DFT results

## PdGeTe (P213), neutral Pd-on-Te antisite, 24-atom cell, from the pure elements
rev-vdW-DF2 results
remark: doubtful: it includes the strain energy of another functional's geometry
formation energy: 1.21 eV

## BaBr2F8 (#82), neutral vacant F site (VF) (site 1 of 4), 44 atoms per supercell, pure elements as reference
HSE06 results
remark: doubtful: it includes the strain energy of another functional's geometry
formation energy: 2.12 eV